{"compound": "monoclinic diarsenic triselenide", "space_group": "#14", "system": "fluorine incorporated on the selenium sublattice, 4e site, 2-fold As coordination, ⟨d⟩ = 2.41 Å", "method": "DD-RSH-CAM", "nearest-neighbor F-As distance (charge state +1) [angstrom]": 1.74, "displacement of F from the lattice site in charge state +1 [angstrom]": 0.69, "nearest-neighbor F-As distance (charge state 0) [angstrom]": 1.74, "displacement of F from the lattice site in charge state 0 [angstrom]": 0.72, "nearest-neighbor F-As distance (charge state -1) [angstrom]": 1.75, "displacement of F from the lattice site in charge state -1 [angstrom]": 1.17}
{"compound": "CHCCHCCCHCHO* on Ru(10-11)", "method": "rev-vdW-DF2", "shortest adsorbate-to-substrate C–Ru bond distance [angstrom]": 2.03, "shortest adsorbate-to-substrate O–Ru bond distance [angstrom]": 2.00, "longest intra-adsorbate C-C bond length [angstrom]": 1.43, "adsorbate C–O bond length [angstrom]": 1.32}
{"compound": "amorphous InZnO_x (In/Zn = 5/1)", "system": "O atom (bonded to 3 In; 3.65 Å from the defect) at interstitial H (charge -1; as a hydroxyl; nearest metals In at 2.6 Å, In at 2.7 Å, In at 2.8 Å, In at 2.9 Å and In at 2.9 Å)", "method": "r²SCAN", "remark": "such values missed their lab check; a learned potential made the glass; it may ionize in a larger cell; metals trap two of the electrons, and in HSE06 such forms are almost never as stable as charge +1; includes a lasting rearrangement of the glass", "nuclear quadrupole coupling constant C_Q of ¹⁷O [MHz]": 6.15, "η (EFG)": 0.52}
{"compound": "gaseous Mo(iPr)Cl4", "system": "name: tetrachloro(isopropyl)molybdenum", "method": "ωB97M-V//ωB97X-D3(BJ)", "remark": "not checked against measurements", "adiabatic electron affinity EA_ad [eV]": 3.77}
{"compound": "cubic indium monoantimonide (InSb)", "space_group": "#216", "system": "1/2[1-10](110) slip", "method": "HSE06 on r2SCAN geometries", "remark": "not checked against measurements; the cell has little or no gap", "unstable SFE with both in-plane and out-of-plane relaxation [mJ/m²]": 780}
{"compound": "cleavage of the Si–Ge bond by aqueous OH⁻ in the SiH2F-GeH3 cluster model of SiGe", "system": "3 additional explicit water molecules, 1 M etchant, associative mechanism", "method": "LC-ωPBE-D3(BJ)/SMD//B3LYP-D4", "remark": "this method missed its lab check; rough, as its top isn't a saddle; ωB97M-V's barriers for Ge and SiGe are far above those from measured etch rates", "maximum Gibbs energy rise from the reactants or any minimum to a later transition state at 25 °C [kJ/mol]": 36.4, "log10 of the Eyring rate constant per bond (s⁻¹) at 25 °C and 1 M etchant": 6.4}
{"compound": "I atom transfer from adsorbed SiH2I to the Si-terminated Mo3Si(110) surface, leaving SiH2*", "method": "r2SCAN+rVV10//rev-vdW-DF2", "remark": "the same calculation in rev-vdW-DF2 missed its lab check", "reaction barrier measured from the adsorbed reactant [eV]": 0.23}
{"compound": "SiO2 on the (0001) and (000-1) surfaces of 4H-SiC", "system": "added C atom (bonded to 2 C at 1.38 to 1.45 Å and 1 Si at 1.86 Å; 2.4 Å into the 4H-SiC from the interface at the C face (000-1) of 4H-SiC) at interstitial C (charge 0; 2.4 Å into the 4H-SiC from the interface at the C face (000-1) of 4H-SiC) in a stack", "method": "HSE06 ΔSCF", "remark": "atoms' shifts narrowly missed their lab check; one small model of the interface", "C 1s core-level shift relative to the mean binding energy inside defect-free 4H-SiC [eV]": 1.17}
{"compound": "formation of [VO2F(OH)]⁻ and H2O from [VO2(OH)2]⁻ and HF in aqueous media", "method": "ωB97M-V/SMD//B3LYP-D4 with no outer waters", "remark": "not checked against measurements, and ωB97M-V/SMD's mean absolute error on binding constants is 8.1 log units", "log K at 25 °C": 8.0, "standard reaction Gibbs energy at 25 °C [kJ/mol]": -45.7}
{"compound": "H/C49-TiSi2(021) (atomic adlayer, Si-terminated substrate, a < c < b)", "system": "surface cell area 1.36 nm²", "method": "rev-vdW-DF2", "remark": "not checked against measurements; lies above a mixture of thinner and denser layers in rev-vdW-DF2", "average formation energy per adsorbate at a coverage of 7.4 nm⁻², relative to gas-phase H2 [eV]": -0.24}
{"compound": "amorphous GaZnO_x (Ga/Zn = 1/5)", "system": "Zn atom (bonded to 4 O; 3.43 Å from the defect) at interstitial H (charge -1; as H on metal; nearest metals Zn at 1.7 Å, Zn at 2.0 Å, Zn at 2.2 Å, Zn at 3.0 Å and Ga at 3.2 Å)", "method": "r²SCAN", "remark": "not checked against measurements; a learned potential made the glass; usually not the lowest form at this charge; without the cell's charged background, about 0.2 eV higher per unit of positive charge; with the core hole its sign may differ", "Zn 1s binding energy shift without final-state effects, relative to the Zn average in the defect-free film [eV]": -0.49, "Zn 1s binding energy shift in the initial-state approximation, relative to the same atom without the defect [eV]": -0.24}
{"compound": "gas-phase dissociative ionization e⁻ + MoCp2F2 → MoCp2F⁺ + F + 2 e⁻", "method": "PBE0-D3(BJ)//ωB97X-D3(BJ)", "remark": "not checked against measurements", "0 K thermochemical limit for the reaction [eV]": 9.93}
{"compound": "gas-phase reaction SnH3Me → SnH2Me + H", "method": "ωB97M-V//PBE0-D3(BJ)", "DH_298 (bond dissociation enthalpy) [kJ/mol]": 318.3, "Δ_rG (298 K, 1 bar) [kJ/mol]": 281, "Δ_rG (500 K, 1 bar) [kJ/mol]": 255, "Δ_rG (700 K, 1 bar) [kJ/mol]": 228}
{"compound": "intermediate in the aqueous cleavage of the Si-H bond of Si(SiH3)(PH2)(OH)-H (a cluster model of silicon with phosphorus) by water", "system": "3 further explicit waters, in pure water, associative path; at this point: adduct", "method": "B3LYP-D4/C-PCM", "Si–H distance to the leaving group [angstrom]": 1.494}
{"compound": "the reaction MoF6* + SiH3* → MoF5* + SiH3F* on Mo(110)", "method": "RPBE//rev-vdW-DF2", "remark": "this method puts whole depositions too far uphill; an adsorbed state has a lower form, perhaps behind a barrier", "reaction energy with each species adsorbed separately [eV]": -1.93}
{"compound": "isolated neutral P–Y atom pair", "system": "most stable electronic state found", "method": "scalar-relativistic r2SCAN", "HOMO energy at 0.5 Å [eV]": -4.52, "HOMO energy at 0.6 Å [eV]": -4.58, "HOMO energy at 0.7 Å [eV]": -4.61, "HOMO energy at 0.8 Å [eV]": -3.92, "HOMO energy at 0.9 Å [eV]": -4.12, "HOMO energy at 1 Å [eV]": -2.95}